DFT results

Formula  Case  Functional  Remark  Result
perovskite SrHfO₃ supercell of 8 formula units with 2 Sr replaced by Na and 1 O removed  Pm-symmetry configuration, lowest in energy of those found, stress σ = 0  r2SCAN+rVV10  not checked against measurements  share of O in the valence band edge 0.95; share of Hf in the conduction band edge 0.56; share of O in the conduction band edge 0.27; share of Sr in the conduction band edge 0.17
Ba₃Hf₂O₇ in the Ruddlesden-Popper structure  (001) film, ε_biax = -2%, Ccce  r2SCAN+rVV10  not checked against measurements; its symmetry isn't settled  share of O in the valence band edge 0.98; share of Ba in the conduction band edge 0.87; share of O in the conduction band edge 0.13
rutile TiO2 with 1 Lu for Ti and 1 Ta for Ti in 16 formula units  lowest arrangement found, stress-free, space group Cm  r2SCAN+rVV10  not checked against measurements; the rutile cell can't hold a distortion that may lower it; 4f levels left out  share of O in the valence band edge 0.97; share of Ti in the conduction band edge 0.88; share of O in the conduction band edge 0.06; share of Ta in the conduction band edge 0.06
Zr-alloyed RP Sr₄Ti₃O₁₀ (2 Ti → Zr per 2 f.u.)  space group P21/c, lowest-energy configuration sampled, fully relaxed at zero pressure  r2SCAN+rVV10  not checked against measurements; the Ruddlesden-Popper cell can't hold tilts that may lower it  share of O in the valence band edge 0.96; share of Ti in the conduction band edge 0.94
(Ga, Sb) co-doped rutile TiO₂ with 1 Ga and 1 Sb on Ti sites in 16 formula units  lowest-energy configuration found, zero stress, space group Fmm2  r2SCAN+rVV10  not checked against measurements  share of O in the valence band edge 0.98; share of Ti in the conduction band edge 0.93
perovskite compound PbTiO₃  (111) film, +2% epitaxial strain, Cm phase  r2SCAN+rVV10  not checked against measurements  share of O in the valence band edge 0.67; share of Pb in the valence band edge 0.32; share of Ti in the conduction band edge 0.87; share of O in the conduction band edge 0.07; share of Pb in the conduction band edge 0.06
perovskite BaZrO3 with 1 Ta for Zr and 1 N for O in 8 formula units  lowest arrangement found, stress-free, space group P4  r2SCAN+rVV10  not checked against measurements; its symmetry isn't settled  share of O in the valence band edge 0.51; share of N in the valence band edge 0.39; share of Ta in the valence band edge 0.06; share of Zr in the conduction band edge 0.59; share of Ta in the conduction band edge 0.31; share of Ba in the conduction band edge 0.05